ωB97M-V//ωB97X-D3(BJ) gives the dissociation of gaseous PbBr2⁺ into PbBr and Br⁺ (remark: not checked against measurements) a dissociation energy at 0 K of 5.15 eV.
ωB97M-V//ωB97X-D3(BJ) gives the gas-phase dissociation SiH(NCO)⁻ → SiH⁻ + NCO (remark: not checked against measurements) a dissociation energy at 0 K of 4.71 eV.
ωB97M-V//ωB97X-D3(BJ) predicts that the gas-phase dissociation Ni(MeCp)F⁺ → Ni(MeCp) + F⁺ (remark: not checked against measurements; spin-contaminated) has a dissociation energy at 0 K of 14.30 eV.
ωB97M-V//ωB97X-D3(BJ) predicts that the gas-phase dissociation Al(vinyl)Cl⁻ → Al(vinyl)⁻ + Cl (remark: not checked against measurements) has a dissociation energy at 0 K of 5.22 eV.
ωB97M-V//ωB97X-D3(BJ) gives the gas-phase dissociation BCl2(NEtMe)⁻ → BCl(NEtMe)⁻ + Cl (remark: not checked against measurements; the ion is at best metastable; a dipole-bound anion wouldn't show in this basis) a dissociation energy at 0 K of 3.85 eV.
ωB97M-V//ωB97X-D3(BJ) gives the gas-phase dissociation Bi(NMe2)⁻ → Bi⁻ + NMe2 (remark: not checked against measurements) a dissociation energy at 0 K of 1.54 eV.
ωB97M-V//ωB97X-D3(BJ) predicts that the gas-phase dissociation Co(O2CH)⁻ (rearranged) → Co⁻ + O2CH (remark: not checked against measurements) has a dissociation energy at 0 K of 4.40 eV.
ωB97M-V//ωB97X-D3(BJ) gives the dissociation of W(CO)(N2)⁺ into W(N2) and CO⁺ in the gas phase (remark: not checked against measurements; includes a large, rough spin-orbit shift; a ground state's spin is unsure) a dissociation energy at 0 K of 8.82 eV.